First-principles data

ordered Mg₀.₅Zn₀.₅O [P3m1, no. 156]; DFT (r2SCAN) (remark: doubtful: it includes the strain energy of another functional's geometry); formation energy -2.29 eV per atom